Computed values

orthorhombic In$_5$P$_2$Sb$_3$(100) slab (Imm2), 6.6 Å film by LDA (remark: doubtful: it includes the strain energy of another functional's geometry) -> surface energy 0.60 J/m2
tetragonal CuIn$_2$PS$_2$(100) slab (I$\bar{4}$m2), 4.0 Å film by GGA-PBEsol -> surface energy 0.45 J/m2
B2 CoFe(110) slab (Pm$\bar{3}$m), 8.0 Å film by WC (remark: doubtful: it includes the strain energy of another functional's geometry) -> surface energy 2.84 J/m2
rhombohedral InAlSb$_2$(11$\bar{2}$0) slab (R3m), 6.7 Å film by LDA (remark: doubtful: it includes the strain energy of another functional's geometry) -> surface energy 0.62 J/m2
tetragonal ZnBi$_2$O$_6$(001) slab (P4$_2$/mnm), 5.0 Å film by PET-OMat-S (machine-learned potential) -> surface energy 1.54 J/m2
cubic AgPdAl$_2$(110) slab (Fm$\bar{3}$m), 11.1 Å film by GGA-PBE -> surface energy 0.81 J/m2
monoclinic VMoNi$_4$(110) slab (C2/m), 7.4 Å film by GGA-PBE -> surface energy 2.82 J/m2
rhombohedral BeGeAs$_2$(11$\bar{2}$0) slab (R3m), 3.8 Å film by LDA -> surface energy 0.78 J/m2
hexagonal HfTaN$_2$(11$\bar{2}$0) slab (P$\bar{6}$m2), 7.6 Å film by vdW-DF2 (remark: doubtful: it includes the strain energy of another functional's geometry) -> surface energy 2.05 J/m2
tetragonal strontium titanate(100) slab, 11.1 Å film by GGA-PBEsol (remark: doubtful: it includes the strain energy of another functional's geometry) -> surface energy 1.04 J/m2
4H-silver(0001) slab (P6$_3$/mmc), 16.5 Å film by SevenNet-0 (machine-learned potential) -> surface energy 0.73 J/m2; vs lab value: Ag (Fm-3m): mean surface energy = 1.12 J/m² (polycrystal)
AlTaO4 (Pbcn), (010) surface, 11.3 Å film by GGA-PBEsol -> surface energy 1.34 J/m2
MnRhP4 (P2/m), (110) surface, 9.7 Å film by GGA-PBEsol (remark: doubtful: it includes the strain energy of another functional's geometry) -> surface energy 1.67 J/m2
SnO2 (P3121), (0001) surface, 10.4 Å film by RPBE (remark: doubtful: it includes the strain energy of another functional's geometry) -> surface energy 0.74 J/m2
tetragonal V$_2$CN(110) slab (P4/mmm), 8.3 Å film by LDA -> surface energy 1.64 J/m2
tetragonal Pb$_4$SnSe$_5$(110) slab (I4/mmm), 12.1 Å film by GGA-PBEsol -> surface energy 0.24 J/m2
orthorhombic W$_3$MoSi$_8$(010) slab (Cmmm), 7.9 Å film by PET-OMAD-S (machine-learned potential) -> surface energy 2.47 J/m2
orthorhombic S (sulfur) (Cmmm), (001) face, 15.5 Å film by LDA -> surface energy 0.39 J/m2
monoclinic Ga$_2$Al$_2$GeO$_8$(001) slab (C2/m), 7.6 Å film by GGA-PBE (remark: doubtful: it includes the strain energy of another functional's geometry) -> surface energy 1.33 J/m2
monoclinic ZrTaN$_2$(010) slab (C2/m), 6.1 Å film by PET-MAD-S 1.6 (machine-learned potential) -> surface energy 2.54 J/m2
zinc-blende InP (F-43m), (110) surface, 10.4 Å film by Vashishta (force field) -> surface energy 0.60 J/m2; vs lab value: surface energy = 0.86 J/m² (single crystal, (110) face, indentation bend fracture)
tetragonal LaTi$_2$TaO$_8$(100) slab (I$\bar{4}$m2), 7.1 Å film by GGA-PBE -> surface energy 0.17 J/m2
LiF (lithium fluoride), (110) face, 4.3 Å film by LDA (VWN) (remark: doubtful: it includes the strain energy of another functional's geometry) -> surface energy 1.06 J/m2; vs lab value: LiF (Fm-3m): surface energy = 0.34 J/m² (single crystal, solid-vapour)
NaHg2 (P6/mmm), (10-10) surface, 4.5 Å film by revPBE -> surface energy 0.55 J/m2